Computed values

| formula | space group | system | theory | remark | atomic volume [Å³/atom] |
|---|---|---|---|---|---|
| SrMgO₂ | #129 | - | r2SCAN+rVV10 | - | 13.5 |
| InGa₂Al₃As₄Sb₂ | #8 | - | DFT (PBEsol) | - | 25.6 |
| NaLi₂Sb | #38 | - | DFT (PBEsol) | - | 29.9 |
| CoNi₃Al₂ | #10 | - | r2SCAN meta-GGA | doubtful | 11.4 |
| WNb₂Mo₅ | #139 | - | PET-OMAD-S (machine-learned potential) | - | 15.8 |
| Mg₅ZnO₆ | #115 | - | PBEsol+D3(BJ) | - | 14.5 |
| KRbCaZn₂Se₄ | #8 | - | DFT (PBEsol) | - | 26.6 |
| CsRhF₆ | #148 | - | r2SCAN meta-GGA | - | 17.4 |
| HfAuCd₂ | #216 | - | vdW-DF3-opt2 | - | 19.3 |
| ZrAgCu₄ | #216 | - | HSE06 hybrid DFT | - | 14.2 |
| MgCd₂S₂Te | #156 | - | SevenNet-l3i5 (machine-learned potential) | - | 28.3 |
| Mn₂N | #194 | P = 2 GPa | PET-OMat-S (machine-learned potential) | - | 8.7 |